DFT results

Task: estimate the DFT-LDA result for a substitutional Sb impurity at the Se site (4-fold site) in Se$_4$Te$_3$ (C2/m) (substitution level 1/20).
Answer: calculated gap between filled and empty levels 0.000 eV

Q: What does HSEsol give for CuGaSi2O6 (R3)?
A: The calculated gap between filled and empty levels is 2.418 eV.

Task: estimate the BEEF-vdW result for a substitutional Pb impurity at the Ge site in Cu$_2$GeO$_4$ (C2/c) (substitution level 1/4).
Answer: calculated gap between filled and empty levels 0.038 eV

Task: estimate the r²SCAN+rVV10 result for a substitutional Fe impurity at the Ga site (site 7 of 7) in As$_3$Ga$_7$P$_3$Sb (Imm2) (substitution level 1/14) (remark: doubtful: the moment doesn't fit the electron count, so bands are partly filled on this k-mesh).
Answer: calculated gap between filled and empty levels 0.000 eV